Simulation summary

1. TiCo$_{3}$ in I4/mmm, no. 139: DFT (PBEsol) ρ 8.281 g cm⁻³, mean nearest-neighbour (NN) spacing 2.506 Å, length of lattice vector a 3.544 Å, unit-cell edge length c 7.173 Å, Co-site bond length averaged over the 12 nearest neighbours 2.516 Å
2. AlBSF4 in F-43m: DFT (PBEsol) ρ 3.005 g cm⁻³, mean nearest-neighbour (NN) spacing 1.816 Å, length of lattice vector a 6.857 Å, Al-site bond length averaged over the 16 nearest neighbours 2.885 Å
3. Li3TaNb2O9 in Cm: DFT (PBEsol) ρ 4.796 g cm⁻³, mean nearest-neighbour (NN) spacing 1.905 Å, length of lattice vector a 5.645 Å, lattice parameter b 16.52 Å, unit-cell edge length c 3.950 Å, cell angle beta (conventional cell) 92.10 degrees
4. LaYbAl$_{2}$O$_{6}$ in P$\bar{3}$m1, no. 164: DFT (PBEsol) ρ 6.268 g cm⁻³, mean nearest-neighbour (NN) spacing 1.938 Å, length of lattice vector a 3.531 Å, unit-cell edge length c 11.33 Å, La-site bond length averaged over the 6 nearest neighbours 2.346 Å
5. ZrSi$_{3}$O$_{8}$ in C222, no. 21: DFT (PBEsol) ρ 4.189 g cm⁻³, mean nearest-neighbour (NN) spacing 1.813 Å, length of lattice vector a 5.137 Å, lattice parameter b 9.055 Å, unit-cell edge length c 5.172 Å, Si-site bond length averaged over the 6 nearest neighbours 1.822 Å
6. B2 MnZn in Pm-3m, +1.6% biaxial strain in the (001) plane: DFT (PBE) ρ 7.220 g cm⁻³, mean nearest-neighbour (NN) spacing 2.621 Å, minimum first-shell coordination distance d$_{min}$ of Zn 2.621 Å, distance from zinc to the furthest atom in its first coordination sphere 2.621 Å, strain perpendicular to the (001) plane -2.897 %
7. Pb$_{4}$SSe$_{3}$ in Pmm2, no. 25: rev-vdW-DF2 ρ 7.951 g cm⁻³, mean nearest-neighbour (NN) spacing 3.025 Å, length of lattice vector a 4.321 Å, lattice parameter b 12.27 Å, unit-cell edge length c 4.324 Å, Pb-site bond length averaged over the 3 nearest neighbours 3.035 Å
8. CaRuO$_{3}$ in I4/mcm, no. 140: DFT (PBEsol) ρ 5.570 g cm⁻³, mean nearest-neighbour (NN) spacing 2.027 Å, length of lattice vector a 5.462 Å, unit-cell edge length c 7.560 Å, Ca-site bond length averaged over the 12 nearest neighbours 2.730 Å
9. WReSe$_{4}$ in P$\bar{6}$m2, no. 187: PBE+D3(BJ) ρ 9.737 g cm⁻³, mean nearest-neighbour (NN) spacing 2.529 Å, length of lattice vector a 3.260 Å, unit-cell edge length c 12.71 Å, Re-site bond length averaged over the 6 nearest neighbours 2.525 Å
10. CSi$_{5}$ in P3m1, no. 156: DFT (PBEsol) ρ 2.539 g cm⁻³, mean nearest-neighbour (NN) spacing 2.127 Å, length of lattice vector a 3.573 Å, unit-cell edge length c 9.018 Å, C-site bond length averaged over the 4 nearest neighbours 2.077 Å
11. 3C-SiC, +0.5% biaxial strain in the (001) plane: DFT (PBEsol) ρ 3.195 g cm⁻³, mean nearest-neighbour (NN) spacing 1.892 Å, minimum first-shell coordination distance d$_{min}$ of C 1.892 Å, distance from carbon to the furthest atom in its first coordination sphere 1.892 Å, strain perpendicular to the (001) plane -0.354 %; vs measured: unstrained SiC (β, face-centered cubic, F-43m): density = 3.22 g/cm³ (X-ray density)
12. VTaO$_{4}$ in Cmmm, no. 65: DFT (PBE) ρ 7.255 g cm⁻³, mean nearest-neighbour (NN) spacing 2.003 Å, length of lattice vector a 6.617 Å, lattice parameter b 6.743 Å, unit-cell edge length c 3.035 Å, V-site bond length averaged over the 6 nearest neighbours 2.022 Å